When PbAlMn2 (I4mm, #107) is calculated with OFR2, the volume is 15.7 Å³ per atom.
We ran DFT (PBEsol) on NbCu3 (Pm-3m) and found that its calculated band gap is 0.00 eV.
When ordered BaS0.75Te0.25 (Pmmm, #47) is calculated with DFT (r2SCAN), the highest zone-centre vibration of the computed cell is 202.8 cm⁻¹.
We ran DFT (r2SCAN) on AlGa3N3As (R3m, #160) and found that its formation energy is -0.47 eV per atom.
When Zn3HgCd3S7 (R3m, #160) is calculated with PET-MAD-S 1.6 (machine-learned potential), the formation energy is -0.79 eV per atom.
We ran PBEsol+SOC on PtMn (P4/mmm) (+2.25% biaxial strain in the (110) plane) and found that its density of states within about 0.4 eV of the Fermi level is 0.587 states/eV per atom, its largest spin moment on one atom is 3.660 μB and its largest orbital moment on one atom, in size is 0.035 μB. Experiment gives unstrained PtMn (tetragonal, P4/mmm) an ordered moment of 4.3 μB (for Mn, 290 K).
We ran DFT (r2SCAN) on ReB2 (R-3m, #166) (+1.6% biaxial strain in the (10-10) plane, other dimensions held) and found that its mean distance to the nearest neighbour is 1.926 Å, its shortest distance from Re to its first shell of neighbours is 2.187 Å and its longest distance from Re to its first shell of neighbours is 2.529 Å.
We ran DFT (r2SCAN) on Sr2OIBr (Ima2, #46) and found that its lattice constant a is 6.374 Å, its lattice constant b is 12.51 Å, its lattice constant c is 7.584 Å, its density is 4.373 g/cm³, its mean distance to the nearest neighbour is 2.723 Å and its shortest distance from Br to its first shell of neighbours is 3.158 Å.